First-principles data

| Crystal | Space group | Case | Method | a [Å] | c lattice constant [Å] | Theoretical density [g/cc] | Mean nearest-neighbour distance [Å] | Smallest first-neighbour distance of oxygen [Å] | Longest O–neighbour distance in the first coordination sphere [Å] |
|---|---|---|---|---|---|---|---|---|---|
| BaSrNbTiO6 | P4mm, no. 99 | biaxial ε∥ = -1.2%, (001) plane | PBEsol | 3.953 | 8.047 | 6.097 | 2.134 | 1.964 | 2.048 |